1. C12H16Cl4N2O6Pd in P-1: DFT-HSE06 calculated electronic band gap 3.07 eV
2. Am2(CN2)3 in C2/m: DFT-HSE06 calculated electronic band gap 2.06 eV
3. BaMg2N2 in I4/mmm: DFT-HSE06 calculated electronic band gap 2.43 eV
4. Ba4CePd3O12 in C2/m: DFT-r2SCAN calculated electronic band gap 2.02 eV
5. YbInBr3 in Cmcm: DFT-HSE06 calculated electronic band gap 2.36 eV
6. YNiIrGe2 in I-4m2: DFT-HSE06 calculated electronic band gap 0.00 eV
7. Sc2Te3 in P21/m: r2SCAN+rVV10 calculated electronic band gap 0.46 eV
8. NaBaFeH6 in F-43m: DFT-HSE06 calculated electronic band gap 3.13 eV
9. SrInP in P4/nmm: DFT-HSE06 calculated electronic band gap 0.00 eV
10. CrMoO4F in P4/nmm: DFT-HSE06 calculated electronic band gap 3.87 eV
11. RaAuO2 in C2/m: DFT-r2SCAN calculated electronic band gap 1.26 eV
12. CsVMo2O8 in P-3m1: DFT-HSE06 calculated electronic band gap 2.74 eV
13. Cu4CdZnSn2S8 in P-42m: DFT-HSE06 calculated electronic band gap 1.14 eV
14. Na3NdAc2Se6 in C2/m: DFT-HSE06 (remark: 4f levels left out) calculated electronic band gap 2.85 eV
15. RbCoF4 in P-1: r2SCAN+U calculated electronic band gap 2.55 eV
16. VAsTe in Immm: DFT-HSE06 calculated electronic band gap 0.00 eV
17. CuAl6(PO4)4(OH)8·4H2O in P-1: DFT-HSE06 calculated electronic band gap 4.19 eV
18. Sc3HfZr in C2/m: DFT-r2SCAN calculated electronic band gap 0.00 eV
19. Ag7RhF12 in R-3: DFT-HSE06 calculated electronic band gap 0.00 eV
20. CsLi7(P2O7)2 in P-1: DFT-HSE06 calculated electronic band gap 7.27 eV
21. ZrVAs in Pnma: DFT-r2SCAN calculated electronic band gap 0.00 eV
22. InVBr3 in Pnma: r2SCAN+U+rVV10 calculated electronic band gap 1.67 eV
23. C12H16Te2 in P21: r2SCAN+rVV10 calculated electronic band gap 3.06 eV
24. LaMgAuTe3 in P21/m: DFT-HSE06 calculated electronic band gap 0.48 eV